Computed values

r2SCAN+rVV10 predicts that the ligand transfer Cl* + Si(CH3)3(NMe2) → NMe2* + SiCl(CH3)3, which hands NMe2 to a top Cu atom (originally bonded to 3 Cl) on (110) facet of CuCl (1.60 nm² slab cell) (remark: other bonds change too; the product has a lower form; the whole slab distorted, so it may not be the real surface) has an equilibrium length of the newly formed N-Cu bond in the optimized product structure of 1.79 Å.